Computed values

formula, space group, functional, remark, top zone-centre optical mode [1/cm]
Ba4SbBr5, C2/m, SevenNet-l3i5 (machine-learned potential), without LO-TO splitting, 110
BiGaTeO₆, No. 149, DFT-PBEsol, without LO-TO splitting, 680
Cs2NaBi, P63/mmc, BEEF-vdW, doubtful: the result may have an error that comes from the set-up or the analysis; without LO-TO splitting, 169
Co3Mn2Pd2Ni, P-4m2, MACE-MPA-0 (machine-learned potential), without LO-TO splitting, 222
ZrSiC₂, No. 115, PET-MAD-S 1.6 (machine-learned potential), without LO-TO splitting, 726
Ag2SnSSe2, Cmc21, PET-MAD-S 1.6 (machine-learned potential), without LO-TO splitting, 286
In₃Al₄As₄P₃, No. 160, SevenNet-0 (machine-learned potential), without LO-TO splitting, 390
C₁₄N₂H₆SeS, No. 1, r²SCAN+D3(BJ), without LO-TO splitting, 3212